Calculations on YBS3 in C2/m with HSE06 yield a lattice constant a of 10.73 Å, a lattice constant b of 8.047 Å, a lattice constant c of 4.191 Å, a density of 3.600 g/cm³, a mean distance to the nearest neighbour of 2.085 Å and a β of the conventional cell of 92.82 °.

With GGA-PBEsol, we obtain for AlBN2 in Pmn21 (+3% biaxial strain in the (100) plane) an energy relative to the unstrained cell of 27.45 meV/atom and a mean in-plane stress, positive in tension of 17.74 GPa.

Calculations on Hf3 Mo1 in Immm (on the lattice of Ti3Mo) with r²SCAN (remark: without LO-TO splitting) yield a highest zone-center phonon of 219 cm-1.

Calculations on Cd1 Mg2 Te4 Zn1 in Cm with MACE-MPA-0+D3(BJ) (machine-learned potential) yield a bulk modulus of 42 GPa.

Calculations on Hg1 La1 O1 P1 in P4/nmm with MACE-MPA-0 (machine-learned potential) yield a lowest optical phonon at the zone centre (negative if imaginary) of 33.83 cm⁻¹.

With rigid-ion Morse (force field), we obtain for α-strontium metasilicate in C2/c a lowest optical phonon at the zone centre (negative if imaginary) of 66.16 cm⁻¹.

With HSE06, we obtain for Pd1 Pt1 Zr2 in Amm2 a computed band gap of 0.00 eV.

With RPA@r²SCAN, we obtain for As1 Cs1 Ga1 H1 in P3m1 a formation energy of -0.46 eV/atom.

With r²SCAN, we obtain for Co4 Ga1 Y1 in F-43m a volume of 14.0 Å³/atom.

With r²SCAN+rVV10, we obtain for Co1 Ga2 Ru1 in P4/mmm (on the lattice of RuPtGa2) a magnetic moment of 0.13 μB/atom.

With GGA-PBEsol, we obtain for Mg1 Pb4 S1 Se4 in R3m a hole mass (harmonic mean over directions) of 0.704 m_e.

With SevenNet-0 (machine-learned potential), we obtain for I2 Na1 O6 Rb1 in Pm a volume of 19.3 Å³/atom.